Simulation summary

[Au(C₂H₃O₂)₂]− in water, linear, singlet, ligand bound by 2 carboxyl O; ligand, in any protonation state: acetate by ωB97M-V/SMD//B3LYP-D4 with 12 explicit outer waters → combined IAO charge of all outer-sphere H2O molecules -0.31 e
aqueous [TiCl(OH)4(H2O)]²⁻, octahedral, doublet by ωB97M-V/SMD//B3LYP-D4 with 12 explicit outer waters → combined IAO charge of all outer-sphere H2O molecules -0.67 e
[NbO(C₂H₃O₂)(C₂H₄O₂)(OH)₂(H₂O)] dissolved in water, octahedral, singlet, ligand bound by 2 carboxyl O, protonated at carboxyl O; ligand, in any protonation state: acetate by ωB97M-V/SMD//B3LYP-D4 with 12 explicit outer waters → combined IAO charge of all outer-sphere H2O molecules 0.05 e
[Ti(C₂H₃O₂)₂(OH)₃]− in water, octahedral, singlet, ligand bound by 3 carboxyl O; ligand, in any protonation state: acetate by ωB97M-V/SMD//B3LYP-D4 with 12 explicit outer waters → combined IAO charge of all outer-sphere H2O molecules -0.30 e
[WF₅(H₂O)]− in water, octahedral, triplet by ωB97M-V/SMD//B3LYP-D4 with 12 explicit outer waters → combined IAO charge of all outer-sphere H2O molecules -0.05 e
[Mo(HPO₄)(H₂O)₅]+ (solvent: water), octahedral, quartet, ligand bound by 1 phosphoryl O, protonated at phosphoryl O; ligand, in any protonation state: phosphate by ωB97M-V/SMD//B3LYP-D4 with 12 explicit outer waters → combined IAO charge of all outer-sphere H2O molecules 0.45 e
[Pb(CH₂N₅)₂(H₂O)₃] dissolved in water, roughly square pyramidal, singlet, ligand bound by 2 ring N; ligand, in any protonation state: 5-aminotetrazolate by ωB97M-V/SMD//B3LYP-D4 with 12 explicit outer waters → combined IAO charge of all outer-sphere H2O molecules -0.15 e
aqueous-phase [Zr(C₂H₃O₃)(OH)(H₂O)₅]2+, dodecahedral, singlet, ligand bound by 1 alcohol OH and 1 carboxyl O, protonated at coordinated alcohol O; ligand, in any protonation state: glycolate by ωB97M-V/SMD//B3LYP-D4 with 12 explicit outer waters → combined IAO charge of all outer-sphere H2O molecules 0.69 e
TiO(C₃H₄O₃)(OH)₂²⁻ ion in water solution, trigonal bipyramidal, singlet, ligand bound by 1 alcohol O and 1 carboxyl O; ligand, in any protonation state: L-lactate by ωB97M-V/SMD//B3LYP-D4 with 12 explicit outer waters → combined IAO charge of all outer-sphere H2O molecules -0.60 e
aqueous [TiCl(OH)2(H2O)3], octahedral, doublet by ωB97M-V/SMD//B3LYP-D4 with 12 explicit outer waters → combined IAO charge of all outer-sphere H2O molecules 0.14 e
[Ge(C₆H₄NO₂)(OH)₃(H₂O)] dissolved in water, octahedral, singlet, ligand bound by 1 carboxyl O and 1 ring N; ligand, in any protonation state: picolinate by ωB97M-V/SMD//B3LYP-D4 with 12 explicit outer waters → combined IAO charge of all outer-sphere H2O molecules -0.08 e
aqueous [Au(HSO4)(H2O)], linear, singlet, ligand bound by 1 sulfuryl O, protonated at sulfuryl O; ligand, in any protonation state: sulfate by ωB97M-V/SMD//B3LYP-D4 with 12 explicit outer waters (remark: a species often fell apart among outer waters) → combined IAO charge of all outer-sphere H2O molecules 0.24 e
aqueous [Ba(C3H3O4)(H2O)8]⁺, capped square antiprismatic, singlet, ligand bound by 1 carboxyl O, protonated at carboxyl O; ligand, in any protonation state: malonate by ωB97M-V/SMD//B3LYP-D4 with 12 explicit outer waters → combined IAO charge of all outer-sphere H2O molecules 0.30 e
[Cr(C₆H₆O₇)(H₂O)₄]+ (solvent: water), octahedral, quartet, ligand bound by 1 alcohol O and 1 carboxyl O, protonated at carboxyl O ×2; ligand, in any protonation state: citrate by ωB97M-V/SMD//B3LYP-D4 with 12 explicit outer waters → combined IAO charge of all outer-sphere H2O molecules 0.50 e
aqueous-phase [Ce(C₂F₃O₂)(H₂O)₈]2+, tricapped trigonal prismatic, doublet, ligand bound by 1 carboxyl O; ligand, in any protonation state: trifluoroacetate by ωB97M-V/SMD//B3LYP-D4 with 12 explicit outer waters → combined IAO charge of all outer-sphere H2O molecules 0.54 e
[Ir(C₂O₄)(H₂O)₄]+ (solvent: water), octahedral, singlet, ligand bound by 2 carboxyl O; ligand, in any protonation state: oxalate by ωB97M-V/SMD//B3LYP-D4 with 12 explicit outer waters → combined IAO charge of all outer-sphere H2O molecules 0.55 e
aqueous-phase [Mo(C₂H₃O₂)(H₂O)₅]2+, octahedral, quartet, ligand bound by 1 carboxyl O; ligand, in any protonation state: acetate by ωB97M-V/SMD//B3LYP-D4 with 12 explicit outer waters → combined IAO charge of all outer-sphere H2O molecules 0.67 e
Ca(C₂H₄O₇P₂)(H₂O)₅²⁻ ion in water solution, pentagonal bipyramidal, singlet, ligand bound by 2 phosphoryl O, protonated at alcohol O; ligand, in any protonation state: 1-hydroxyethane-1,1-diphosphonate by ωB97M-V/SMD//B3LYP-D4 with 12 explicit outer waters → combined IAO charge of all outer-sphere H2O molecules -0.68 e
[Sr(C₂H₄NO₂)(OH)(H₂O)₆] dissolved in water, dodecahedral, singlet, ligand bound by 1 carboxyl O; ligand, in any protonation state: glycinate by ωB97M-V/SMD//B3LYP-D4 with 12 explicit outer waters → combined IAO charge of all outer-sphere H2O molecules -0.24 e
[Au(C₂H₃O₂)₂(H₂O)₂]+ (solvent: water), square planar, singlet, ligand bound by 2 carboxyl O; ligand, in any protonation state: acetate by ωB97M-V/SMD//B3LYP-D4 with 12 explicit outer waters → combined IAO charge of all outer-sphere H2O molecules 0.28 e
[Zn(C₂H₂N₃)(C₂H₃N₃)(H₂O)₄]+ (solvent: water), octahedral, singlet, ligand bound by 2 ring N, protonated at ring N; ligand, in any protonation state: 1,2,4-triazole by ωB97M-V/SMD//B3LYP-D4 with 12 explicit outer waters → combined IAO charge of all outer-sphere H2O molecules 0.19 e